Relaxed structures from a DFT study of Si on B's site next to a vacancy of B in BN (F-43m)

They can include metastable forms and reference structures, such as a clean host or a free molecule. Learned potentials proposed many of the starting structures, and made any amorphous part.

A periodic cell (B126N128Si, net moment 2 μB), relaxed in DD-r2SCAN (22.4% exact exchange):
255
Lattice="-7.1836 7.1836 7.1836 7.1836 -7.1836 7.1836 7.1836 7.1836 -7.1836" pbc="T T T"
Si 7.21 7.123 -7.116
N 6.218 8.14 -6.213
B 5.358 7.161 -5.322
N 8.185 4.395 -4.391
N 6.204 6.325 -4.43
B 7.17 3.598 -3.587
B 5.391 5.407 -3.602
B 3.578 7.186 -3.575
B 7.158 7.152 -3.616
B 5.379 8.979 -3.578
B 3.59 10.776 -3.589
N 4.491 2.697 -2.695
N 8.084 2.688 -2.685
N 6.284 4.492 -2.693
N 4.467 6.287 -2.674
N 8.079 6.282 -2.697
B 3.603 1.801 -1.799
B 7.182 1.796 -1.793
B 10.77 1.797 -1.795
B 1.799 3.6 -1.797
B 5.39 3.599 -1.798
B 8.98 3.592 -1.791
B 3.587 5.394 -1.79
B 7.182 5.388 -1.802
B 1.791 7.185 -1.79
B 5.381 7.185 -1.796
B 3.588 8.98 -1.791
B 1.799 10.774 -1.795
N 4.499 0.903 -0.902
N 8.08 0.898 -0.896
N 11.668 0.896 -0.895
N 2.708 2.708 -0.9
N 6.287 2.696 -0.898
N 9.877 2.693 -0.895
N 0.897 4.49 -0.895
N 4.492 4.495 -0.896
N 8.082 4.49 -0.897
N 2.686 6.287 -0.89
N 6.285 6.286 -0.898
N 0.894 8.084 -0.894
N 4.486 8.083 -0.893
N 2.695 9.878 -0.895
N 0.902 11.673 -0.897
B 3.605 0.004 -0.004
B 7.183 0 0.001
B 10.765 -0.003 0.006
B 1.833 1.822 0.004
B 5.392 1.8 -0.001
B 8.976 1.796 0.002
B 12.542 1.82 0.009
B 0.001 3.595 0.004
B 3.602 3.601 0
B 7.184 3.594 -0.001
B 1.794 5.39 0.004
B 5.389 5.391 -0.002
B 8.977 5.389 -0.001
B -0.001 7.186 0.003
B 3.589 7.185 0.002
B 7.181 7.181 -0.003
B 1.795 8.983 0.001
B 0.01 10.78 0.003
N 4.496 -0.898 0.899
N 8.079 -0.898 0.898
N 2.721 0.913 0.898
N 6.287 0.898 0.898
N 9.871 0.898 0.9
N 0.9 2.696 0.901
N 4.498 2.7 0.898
N 8.08 2.694 0.898
N 11.659 2.706 0.902
N -0.898 4.49 0.901
N 2.694 4.492 0.9
N 6.287 4.492 0.898
N 0.895 6.288 0.9
N 4.489 6.287 0.899
N 8.08 6.285 0.898
N -0.899 8.085 0.899
N 2.692 8.084 0.9
N 6.286 8.078 0.899
N 0.898 9.885 0.9
B 3.605 -1.801 1.803
B 7.182 -1.795 1.796
B 10.765 -1.802 1.802
B 1.829 -0.029 1.809
B 5.39 0 1.797
B 8.976 -0.001 1.799
B 0 1.818 1.835
B 3.602 1.801 1.795
B 7.183 1.794 1.795
B 10.762 1.799 1.806
B -1.799 3.597 1.802
B 1.799 3.595 1.8
B 5.39 3.593 1.794
B 8.976 3.593 1.797
B 0 5.39 1.797
B 3.59 5.389 1.794
B 7.183 5.387 1.794
B -1.795 7.186 1.795
B 1.793 7.187 1.795
B 5.387 7.182 1.794
B -0.002 8.987 1.797
B 3.597 8.976 1.794
B -1.812 10.776 1.811
B 1.809 10.775 1.785
N 4.499 -2.698 2.7
N 8.078 -2.692 2.693
N 11.661 -2.695 2.696
N 2.723 -0.901 2.715
N 6.287 -0.898 2.696
N 9.87 -0.899 2.698
N 0.897 0.889 2.691
N 4.496 0.899 2.696
N 8.079 0.898 2.696
N 11.639 0.911 2.713
N -0.901 2.706 2.71
N 2.694 2.693 2.694
N 6.286 2.691 2.691
N 9.869 2.699 2.697
N -2.695 4.492 2.695
N 0.896 4.491 2.695
N 4.487 4.489 2.692
N 8.08 4.489 2.693
N -0.896 6.287 2.692
N 2.689 6.287 2.691
N 6.284 6.284 2.694
N -2.692 8.082 2.69
N 0.897 8.086 2.694
N 4.49 8.079 2.694
N -0.9 9.883 2.694
N 2.705 9.869 2.698
B 3.598 -3.593 3.596
B 7.184 -3.586 3.587
B 10.773 -3.588 3.592
B 1.805 -1.782 3.6
B 5.391 -1.796 3.596
B 8.976 -1.795 3.594
B 3.602 -0.002 3.599
B 7.183 -0.001 3.594
B 1.791 1.787 3.59
B 5.388 1.793 3.59
B 8.975 1.796 3.596
B -0.002 3.596 3.6
B 3.587 3.589 3.589
B 7.183 3.583 3.585
B -1.792 5.39 3.591
B 1.791 5.389 3.589
B 5.382 5.383 3.584
B -3.582 7.184 3.584
B -0.001 7.187 3.591
B 3.583 7.183 3.584
B 7.183 7.181 3.588
B -1.795 8.983 3.591
B 1.796 8.979 3.594
B 5.386 8.98 3.589
N 4.492 -4.492 4.494
N 8.081 -4.478 4.479
N 2.706 -2.697 4.503
N 6.287 -2.694 4.493
N 9.874 -2.692 4.492
N 4.498 -0.898 4.498
N 8.079 -0.898 4.494
N -0.905 0.905 4.5
N 2.693 0.895 4.49
N 6.286 0.898 4.492
N 9.866 0.901 4.499
N -2.699 2.698 4.496
N 0.895 2.691 4.489
N 4.485 2.689 4.487
N 8.08 2.694 4.491
N -4.488 4.49 4.489
N -0.897 4.493 4.492
N 2.685 4.487 4.485
N 6.281 4.475 4.477
N -2.684 6.286 4.482
N 0.896 6.287 4.489
N 4.473 6.284 4.477
N 8.082 6.282 4.489
N -4.476 8.084 4.476
N -0.896 8.084 4.488
N 2.692 8.081 4.491
N 6.284 8.079 4.49
B 7.186 -5.363 5.364
B 5.387 -3.589 5.39
B 3.597 -1.794 5.394
B 7.183 -1.795 5.391
B 1.789 -0.003 5.383
B 5.39 -0.001 5.391
B -0.006 1.792 5.387
B 3.585 1.79 5.386
B 7.183 1.794 5.387
B -1.795 3.592 5.391
B 1.788 3.587 5.385
B 5.377 3.58 5.381
B -3.578 5.389 5.38
B -0.002 5.389 5.389
B 3.572 5.384 5.38
B 7.184 5.35 5.361
B -5.35 7.181 5.362
B -1.791 7.186 5.385
B 1.791 7.184 5.388
B 5.356 7.182 5.362
N 8.134 -6.229 6.228
N 6.217 6.216 6.229
N 6.284 -4.489 6.29
N 4.491 -2.693 6.29
N 2.693 -0.898 6.286
N 6.287 -0.897 6.29
N 0.894 0.894 6.285
N 4.487 0.896 6.286
N -0.898 2.694 6.288
N 2.683 2.686 6.284
N 6.279 2.689 6.28
N -2.687 4.489 6.285
N 0.895 4.488 6.285
N 4.455 4.471 6.272
N -4.458 6.284 6.265
N -0.897 6.287 6.286
N 2.687 6.285 6.284
B 3.585 -3.585 7.188
B 5.388 -1.795 7.187
B 3.588 -0.002 7.184
B -1.794 1.793 7.184
B 1.788 1.789 7.182
B 5.381 1.793 7.184
B -3.578 3.585 7.185
B -0.003 3.59 7.184
B 3.571 3.578 7.182
B -5.343 5.376 7.201
B -1.793 5.388 7.184
B 1.789 5.385 7.184
B 5.332 5.358 7.182
N 6.172 4.395 7.993
N 2.69 -2.691 8.083
N 4.489 -0.897 8.082
N 2.689 0.894 8.082
N -2.686 2.687 8.083
N 0.894 2.69 8.082
N 4.472 2.682 8.08
N -4.457 4.469 8.082
N -0.897 4.489 8.083
N 2.684 4.485 8.081
N -6.117 6.235 8.111
N 4.473 6.282 8.084
B 3.591 -1.795 8.98
B 1.794 -0.003 8.978
B -0.002 1.793 8.979
B 3.584 1.791 8.98
B -1.793 3.589 8.981
B 1.79 3.59 8.979
N 2.695 -0.899 9.877
N 0.897 0.896 9.879
N -0.897 2.692 9.879
N 2.69 2.693 9.877
B 1.799 -1.8 10.772
B 1.798 1.798 10.769

A periodic cell (B126N128Si, charge -1, net moment 1 μB), relaxed in DD-r2SCAN (22.4% exact exchange):
255
Lattice="-7.1836 7.1836 7.1836 7.1836 -7.1836 7.1836 7.1836 7.1836 -7.1836" pbc="T T T"
B 7.194 5.386 -5.37
B 5.426 7.206 -5.409
N 4.492 4.49 -4.489
N 8.088 4.481 -4.48
N 6.292 6.263 -4.466
N 4.49 8.083 -4.491
B 3.597 3.598 -3.594
B 7.183 3.589 -3.587
B 5.396 5.387 -3.589
B 3.599 7.188 -3.599
N 4.49 2.695 -2.693
N 8.073 2.693 -2.693
N 11.671 2.693 -2.693
N 2.706 4.501 -2.699
N 6.285 4.484 -2.686
N 9.878 4.488 -2.689
N 4.493 6.289 -2.694
N 2.694 8.084 -2.694
N 4.487 9.879 -2.693
B 3.59 1.801 -1.793
B 7.18 1.795 -1.795
B 10.738 1.81 -1.773
B 1.806 3.61 -1.8
B 5.387 3.592 -1.794
B 8.968 3.598 -1.792
B 3.597 5.395 -1.8
B 7.182 5.389 -1.793
B 1.798 7.186 -1.799
B 5.389 7.187 -1.8
B 3.593 8.98 -1.798
B 1.8 10.771 -1.791
N 0.906 0.906 -0.889
N 4.489 0.899 -0.897
N 8.074 0.898 -0.897
N 11.484 0.935 -0.86
N 2.7 2.699 -0.899
N 6.283 2.694 -0.895
N 9.844 2.716 -0.896
N 0.922 4.514 -0.904
N 4.491 4.493 -0.898
N 8.072 4.496 -0.895
N 2.701 6.295 -0.899
N 6.283 6.289 -0.897
N 4.49 8.084 -0.898
N 2.695 9.875 -0.897
N 0.91 11.661 -0.893
B 3.59 0.002 0.005
B 7.18 0 0
B 10.738 0.022 0.014
B 1.791 1.801 0.006
B 5.385 1.796 0
B 8.968 1.802 0.006
B 3.589 3.592 -0.002
B 7.179 3.595 0.002
B 10.769 3.596 -0.016
B 1.797 5.39 -0.01
B 5.385 5.39 -0.001
B 3.591 7.187 -0.003
B 1.794 8.978 0
B 0.001 10.771 0.007
B 0.019 0.028 0.082
N 0.936 -0.92 0.922
N 4.49 -0.898 0.9
N 8.073 -0.898 0.898
N 11.671 -0.898 0.897
N 2.7 0.896 0.904
N 6.283 0.9 0.898
N 9.844 0.899 0.92
N 0.9 2.689 0.894
N 4.49 2.692 0.897
N 8.071 2.699 0.904
N 2.693 4.489 0.895
N 6.282 4.492 0.899
N 9.864 4.501 0.903
N 0.893 6.286 0.893
N 4.488 6.287 0.898
N 2.69 8.082 0.896
N 0.897 9.874 0.9
N -0.896 11.659 0.915
N -0.826 0.826 0.978
N 11.563 2.791 0.996
B 3.597 -1.799 1.803
B 7.183 -1.791 1.794
B 10.78 -1.788 1.792
B 1.806 -0.005 1.814
B 5.387 0.002 1.797
B 8.968 0.003 1.803
B -0.02 1.762 1.77
B 3.589 1.793 1.797
B 7.179 1.797 1.799
B 10.769 1.779 1.801
B -1.781 3.586 1.79
B 1.784 3.58 1.785
B 5.383 3.587 1.791
B 8.973 3.595 1.8
B -0.007 5.378 1.786
B 3.583 5.383 1.787
B 7.181 5.39 1.795
B 1.783 7.181 1.786
B 5.384 7.186 1.794
B -0.006 8.976 1.795
B 3.587 8.982 1.794
B -1.795 10.771 1.804
B 1.799 10.772 1.801
N 4.492 -2.694 2.695
N 8.088 -2.685 2.685
N 2.706 -0.904 2.706
N 6.285 -0.891 2.689
N 9.878 -0.893 2.692
N 0.922 0.892 2.718
N 4.491 0.898 2.697
N 8.072 0.901 2.701
N -0.901 2.69 2.692
N 2.693 2.69 2.694
N 6.282 2.695 2.697
N 9.864 2.698 2.706
N -2.7 4.497 2.702
N 0.891 4.484 2.689
N 4.486 4.479 2.684
N 8.076 4.494 2.699
N -0.903 6.284 2.692
N 2.677 6.281 2.68
N 6.284 6.289 2.694
N -2.696 8.082 2.695
N 0.886 8.08 2.686
N 4.485 8.083 2.69
N -0.901 9.873 2.698
N 2.691 9.875 2.694
B 3.596 -3.596 3.6
B 7.194 -3.574 3.591
B 1.802 -1.8 3.6
B 5.396 -1.793 3.591
B 8.985 -1.788 3.588
B 0.007 -0.005 3.591
B 3.597 -0.004 3.6
B 7.182 0.002 3.594
B -1.796 1.795 3.581
B 1.797 1.786 3.595
B 5.385 1.794 3.595
B 8.974 1.795 3.597
B -3.595 3.594 3.596
B -0.007 3.581 3.583
B 3.583 3.583 3.588
B 7.181 3.591 3.594
B -1.799 5.388 3.593
B 1.78 5.379 3.584
B 5.381 5.367 3.572
B -3.594 7.187 3.596
B -0.008 7.18 3.587
B 3.555 7.185 3.569
B -1.798 8.979 3.594
B 1.782 8.976 3.586
N 4.439 6.234 4.439
N 8.119 -4.467 4.468
N 6.292 -2.67 4.467
N 0.902 -0.903 4.499
N 4.493 -0.898 4.494
N 8.086 -0.889 4.486
N -0.898 0.897 4.489
N 2.701 0.896 4.499
N 6.283 0.899 4.493
N 0.893 2.688 4.49
N 4.488 2.693 4.492
N 8.078 2.694 4.494
N -4.493 4.492 4.494
N -0.903 4.487 4.488
N 2.677 4.475 4.486
N 6.284 4.489 4.494
N -2.697 6.287 4.492
N 0.885 6.279 4.484
N -4.488 8.085 4.491
N -0.902 8.08 4.49
N 2.66 8.081 4.469
B 7.203 -5.306 5.417
B 5.426 -3.613 5.41
B 3.599 -1.803 5.392
B 7.191 -1.797 5.383
B 1.798 -0.003 5.391
B 5.389 -0.005 5.391
B -0.004 1.792 5.384
B 3.591 1.792 5.391
B 7.181 1.795 5.39
B -1.8 3.591 5.385
B 1.783 3.582 5.385
B 5.384 3.589 5.391
B -3.594 5.391 5.392
B -0.008 5.383 5.385
B 3.555 5.364 5.39
B 7.208 5.368 5.4
B -5.391 7.197 5.402
B -1.799 7.185 5.389
B 1.783 7.178 5.383
Si 5.369 7.267 5.471
N 6.357 -4.41 6.214
N 4.49 -2.695 6.288
N 2.694 -0.899 6.289
N 6.285 -0.899 6.285
N 0.896 0.897 6.287
N 4.49 0.897 6.288
N 8.08 0.899 6.285
N -0.902 2.692 6.285
N 2.69 2.691 6.286
N 6.284 2.693 6.288
N -2.696 4.49 6.286
N 0.886 4.481 6.284
N 4.485 4.486 6.288
N -4.488 6.286 6.29
N -0.902 6.286 6.285
N 2.66 6.264 6.286
N 6.349 6.224 6.361
B 7.164 -3.619 7.15
B 1.791 -1.791 7.184
B 5.387 -1.807 7.184
B -0.003 0.002 7.183
B 3.593 -0.003 7.184
B 7.179 -0.005 7.181
B -1.798 1.797 7.182
B 1.794 1.795 7.183
B 5.386 1.794 7.185
B -3.59 3.59 7.186
B -0.006 3.59 7.181
B 3.587 3.589 7.186
B -5.376 5.385 7.198
B -1.798 5.389 7.183
B 1.782 5.381 7.181
B 5.385 5.367 7.222
N 6.282 -2.696 8.078
N 0.894 -0.894 8.083
N 4.487 -0.898 8.083
N -0.9 0.9 8.082
N 2.695 0.898 8.079
N 6.281 0.897 8.08
N -2.694 2.693 8.081
N 0.897 2.695 8.079
N 4.49 2.692 8.082
N -4.481 4.482 8.086
N -0.901 4.493 8.078
N 2.691 4.489 8.079
B 3.589 -1.793 8.982
B 1.8 0.004 8.975
B 5.384 -0.003 8.979
B 0.001 1.803 8.975
B 3.594 1.797 8.978
B -1.795 3.6 8.976
B 1.799 3.597 8.977
N 2.691 -0.894 9.88
N 0.91 0.903 9.866
N -0.896 2.711 9.863
N 2.703 2.698 9.87
B 1.796 -1.792 10.779
B 0.024 0.012 10.756
B -1.798 1.834 10.755
B 1.807 1.81 10.773
N -0.834 0.972 11.613
N 0.897 -0.893 11.679

A periodic cell (B126N128Si, charge -2), relaxed in DD-r2SCAN (22.4% exact exchange):
255
Lattice="-7.1836 7.1836 7.1836 7.1836 -7.1836 7.1836 7.1836 7.1836 -7.1836" pbc="T T T"
N 6.292 8.07 -6.277
B 5.394 7.178 -5.381
N 4.488 4.492 -4.487
N 6.286 6.28 -4.487
N 4.492 8.071 -4.481
B 3.59 3.594 -3.588
B 10.734 3.619 -3.564
B 9.005 5.347 -3.564
B 5.394 5.385 -3.588
B 3.596 7.18 -3.591
B 5.393 8.969 -3.584
N 9.798 4.411 -2.78
N 4.488 2.694 -2.695
N 11.666 2.697 -2.687
N 2.694 4.491 -2.692
N 6.284 4.488 -2.696
N 4.489 6.283 -2.691
N 8.084 6.28 -2.687
N 6.286 8.077 -2.687
N 4.489 9.874 -2.691
B 10.775 1.816 -1.795
B 1.798 3.583 -1.793
B 5.394 3.594 -1.801
B 9.015 3.629 -1.835
B 3.593 5.387 -1.797
B 7.203 5.388 -1.795
B 5.393 7.18 -1.792
B 3.592 8.978 -1.796
B 1.801 10.781 -1.798
N 11.675 0.896 -0.895
N 2.697 2.69 -0.899
N 6.287 2.698 -0.905
N 9.885 2.698 -0.904
N 0.912 4.472 -0.894
N 4.489 4.493 -0.901
N 8.085 4.498 -0.904
N 2.693 6.282 -0.9
N 6.283 6.289 -0.895
N 4.487 8.079 -0.898
N 2.691 9.875 -0.901
B 10.78 0.006 -0.003
B 1.799 1.788 0.003
B 5.394 1.804 -0.011
B 8.995 1.814 -0.017
B 0 3.572 0.013
B 3.595 3.594 -0.005
B 7.201 3.608 -0.017
B 1.799 5.38 0.002
B 5.393 5.393 -0.003
B 0.019 7.17 0.025
B 3.59 7.182 -0.001
B 1.794 8.976 -0.001
B 5.381 8.981 0.003
B 3.587 10.774 0.001
B 1.793 12.568 0.001
B 0.001 14.362 0.003
N 2.695 0.897 0.892
N 6.294 0.907 0.883
N 9.884 0.899 0.893
N 0.908 2.682 0.907
N 4.492 2.704 0.885
N 8.089 2.702 0.888
N 11.682 2.668 0.925
N -0.87 4.465 0.944
N 2.696 4.488 0.899
N 6.286 4.498 0.893
N 0.91 6.278 0.911
N 4.487 6.287 0.899
N 8.055 6.295 0.925
N 2.69 8.072 0.89
N 6.273 8.089 0.906
N 0.888 9.869 0.888
N 4.483 9.872 0.891
N 2.687 11.667 0.889
N 0.892 13.464 0.891
B 10.776 -1.795 1.796
B 1.794 -0.014 1.795
B 5.394 0.007 1.782
B 8.99 0.005 1.781
B 0.006 1.783 1.807
B 3.597 1.801 1.783
B 7.194 1.807 1.777
B 10.787 1.794 1.796
B -1.79 3.571 1.807
B 1.799 3.585 1.801
B 5.392 3.604 1.781
B 8.992 3.605 1.779
B 0.004 5.371 1.811
B 3.592 5.39 1.796
B 7.181 5.401 1.796
B 1.797 7.179 1.8
B 5.381 7.191 1.803
B -0.007 8.974 1.795
B 3.579 8.978 1.795
B -1.801 10.778 1.8
B 1.787 10.767 1.798
B -0.003 12.56 1.795
N 8.08 -2.69 2.693
N 2.676 -0.904 2.664
N 6.31 -0.894 2.657
N 9.879 -0.898 2.691
N 0.902 0.89 2.698
N 4.492 0.923 2.657
N 8.097 0.904 2.676
N -0.891 2.68 2.71
N 2.697 2.694 2.693
N 6.291 2.71 2.676
N 9.882 2.695 2.693
N -2.693 4.483 2.701
N 0.907 4.485 2.706
N 4.489 4.492 2.692
N 8.081 4.495 2.693
N -0.9 6.279 2.697
N 2.695 6.285 2.697
N 6.274 6.289 2.703
N 0.89 8.071 2.688
N 4.483 8.083 2.697
N -0.909 9.87 2.688
N 2.683 9.85 2.667
N 0.87 11.663 2.667
B 7.169 -3.586 3.6
B 5.354 -1.809 3.558
B 8.98 -1.797 3.588
B 0.015 -0.016 3.607
B 3.577 -0.032 3.558
B 7.205 0 3.554
B 1.801 1.783 3.6
B 5.386 1.818 3.554
B 8.989 1.802 3.583
B -3.59 3.591 3.59
B 0.003 3.583 3.599
B 3.589 3.593 3.588
B 7.189 3.602 3.583
B -1.8 5.382 3.591
B 1.797 5.387 3.596
B 5.383 5.393 3.593
B -0.006 7.18 3.589
B 3.588 7.191 3.596
B 7.172 7.19 3.6
B -1.801 8.975 3.589
B 1.788 8.983 3.586
B 0.002 10.768 3.586
N 4.476 -0.911 4.297
N 6.342 0.955 4.442
N 8.079 -4.489 4.495
N 6.284 -2.691 4.489
N 8.085 -0.899 4.486
N 2.696 0.897 4.489
N 9.877 0.897 4.488
N 0.898 2.693 4.495
N 4.487 2.698 4.486
N 8.093 2.707 4.487
N -4.489 4.491 4.491
N -0.899 4.488 4.492
N 2.694 4.491 4.491
N 6.283 4.491 4.488
N -2.697 6.283 4.49
N 0.897 6.285 4.489
N 4.486 6.286 4.492
N 8.077 6.286 4.493
N -4.493 8.082 4.492
N -0.907 8.074 4.487
N 2.691 8.081 4.487
N 6.28 8.083 4.497
N 0.873 9.854 4.48
B 7.181 -5.39 5.4
B 5.353 -3.564 5.426
B 7.2 -1.835 5.387
Si 5.307 -0.079 5.374
B 1.823 -0.033 5.426
B 8.98 -0.003 5.384
B -0.003 1.795 5.4
B 3.552 1.814 5.387
B 7.204 1.818 5.38
B -1.799 3.592 5.39
B 1.787 3.595 5.39
B 5.383 3.594 5.384
B -3.593 5.388 5.387
B -0.002 5.389 5.386
B 3.59 5.39 5.387
B 7.181 5.389 5.388
B -5.389 7.181 5.39
B -1.798 7.182 5.383
B 1.798 7.191 5.383
B 5.383 7.19 5.392
B -3.591 8.978 5.387
B 0.001 8.981 5.374
N 6.309 -4.515 6.296
N 0.871 0.923 6.296
N 8.081 0.894 6.283
N -0.908 2.7 6.287
N 2.675 2.709 6.29
N 6.28 2.695 6.283
N -2.697 4.49 6.284
N 0.893 4.494 6.285
N 4.485 4.49 6.284
N 8.078 4.488 6.283
N -4.49 6.283 6.284
N -0.898 6.288 6.282
N 2.696 6.286 6.282
N 6.282 6.284 6.285
N -6.28 8.073 6.287
N -2.693 8.082 6.282
N 0.901 8.084 6.279
N 4.577 -2.768 6.374
N 6.35 -0.971 6.353
N 2.619 -0.81 6.374
N 4.416 0.964 6.353
B 5.393 -5.388 7.193
B 3.624 -3.559 7.153
B 5.363 -1.879 7.209
B 1.828 -1.762 7.153
B -0.001 0.006 7.193
B 3.507 -0.024 7.209
B 1.775 1.797 7.197
B 5.373 1.816 7.209
B -0.009 3.596 7.186
B 3.583 3.596 7.186
B 7.179 3.591 7.183
B -1.798 5.39 7.183
B 1.797 5.392 7.178
B 5.384 5.387 7.182
B -3.59 7.183 7.183
B 0.007 7.191 7.173
N 2.699 -2.688 8.083
N 4.482 -0.905 8.096
N 2.668 0.927 8.127
N 6.278 0.891 8.081
N 0.885 2.705 8.091
N 4.481 2.707 8.095
N -0.9 4.492 8.075
N 2.691 4.493 8.082
N 6.275 4.487 8.074
N -2.693 6.288 8.073
N 0.907 6.289 8.069
N 4.49 6.284 8.082
B 3.585 -1.801 8.973
B 1.774 0.006 8.991
B 5.372 -0.015 8.977
B -0.014 1.803 8.99
B 3.574 1.801 8.994
B -1.811 3.591 8.978
B 1.788 3.596 8.985
B -3.6 5.381 8.979
B 0.004 5.394 8.967
N -2.701 4.473 9.847
N 2.686 -0.896 9.885
N 0.883 0.906 9.893
N 4.482 0.897 9.881
N -0.907 2.699 9.882
N 2.688 2.704 9.89
B 1.794 -1.793 10.773
B 3.585 -0.003 10.774
B -1.813 1.812 10.79
B 1.786 1.8 10.783
